Simulation summary

Calculations on rhombohedral Sr₃Gd₄O₉ (#146) with r²SCAN yield a mean phonon frequency (Sr) of 131 cm-1, a mean phonon frequency (Gd) of 143 cm-1 and a mean phonon frequency (O) of 342 cm-1.

Calculations on MgRhB (P6222) with r²SCAN yield a plasma energy (a) of 2.2 eV and a plasma energy (c) of 1.7 eV.

Calculations on rhombohedral ZrP₂Se₆ (#146) with r²SCAN yield a powder d of 4.29 pm/V, a largest d with pump and harmonic polarised alike of 6.34 pm/V and a Miller ratio of 0.016 pm/V.

With r2SCAN + spin-orbit coupling, we obtain for mobile holes (h⁺) in orthorhombic Ba₄TeSe₃ (#47) a Seebeck coefficient at 600 K (doping 1e+18 per cm³) of 634 μV/K, a Seebeck coefficient at 600 K (doping 1e+19 per cm³) of 437 μV/K, a Seebeck coefficient at 600 K (doping 1e+20 per cm³) of 252 μV/K and a Seebeck coefficient at 600 K (doping 1e+21 per cm³) of 102 μV/K.